FeS6F2(012) (P-1), S termination above F by r2SCAN+rVV10 → occupied surface-state energy relative to the VBM 0.19 eV, isotropic surface stress f (tensile positive) 0.0 N/m
Ba4Ga4SnSe12(100) (P-42_1c), Se termination above Ga and BaSe by r2SCAN+rVV10 → occupied surface-state energy relative to the VBM 0.20 eV, isotropic surface stress f (tensile positive) 0.3 N/m
Sr2NiTeO6 (Fm-3m), (111) surface, ending in half a plane of Ni over SrO3 by r2SCAN+U → occupied surface-state energy relative to the VBM 0.17 eV, isotropic surface stress f (tensile positive) -0.8 N/m
BaNb8O14(010) (Pbam), O termination above a half-occupied layer of O and 2 Nb by DFT-r2SCAN → occupied surface-state energy relative to the VBM 0.27 eV, isotropic surface stress f (tensile positive) -1.3 N/m
InGaO3(10-11) (R-3), O termination above Ga by DFT-r2SCAN → occupied surface-state energy relative to the VBM 0.63 eV, isotropic surface stress f (tensile positive) 0.4 N/m
Sr5SeS4 (C2/m), (010) surface, ending in Sr5SeS4 over Sr5SeS4 by r2SCAN+rVV10 → occupied surface-state energy relative to the VBM 0.58 eV, isotropic surface stress f (tensile positive) 0.5 N/m
Zn2Ni11O13(011) (Immm), a half-occupied layer of Ni termination above O, Ni, O, Zn, O, Ni, O, Ni, O, Ni, O and Ni by r2SCAN+U → occupied surface-state energy relative to the VBM 0.68 eV, lowest empty surface level below the bottom of the conduction band 0.60 eV, isotropic surface stress f (tensile positive) 2.6 N/m
Ni2TiO4 (nickel orthotitanate) (Fd-3m), (110) facet, a half-occupied layer of NiO2 termination above NiTiO2 by r2SCAN+U → occupied surface-state energy relative to the VBM 0.19 eV, lowest empty surface level below the bottom of the conduction band 0.43 eV, isotropic surface stress f (tensile positive) 1.0 N/m